{"formula": "amorphous HfO2 with 6.7×10¹⁴ OH/cm²", "case": "reaction C5H9O2* + H2O → tBuCOOH + OH* at a full inhibitor layer of pivalic acid (bound by tBuCOOH + OH* → C5H9O2* + H2O; 3.3 per nm²), A = 1.19 nm², P = 10 Pa", "xc": "transition-state theory on r2SCAN+rVV10", "remark": "this method missed its lab check on layers' densities and losses; one patch of a glass that a learned potential made", "Ea for desorption of the gaseous product (Arrhenius, 250 °C) [eV]": 0.95, "log10(A_des / s⁻¹) for the gaseous product at 250 °C": 18.9, "log10 k_des (k_des in s⁻¹) for the gaseous product at 250 °C": 9.7}